DFT results

## Ta solute at the Σ13 (31-40)/[0001] symmetrical tilt grain boundary of hcp Ru, Ru substitutional site, 0.9 Å off the boundary plane, 1 solute/0.83 nm²
r²SCAN results
remark: this method missed its lab check
segregation energy relative to a substitutional site in bulk Ru (negative = favorable segregation): -0.42 eV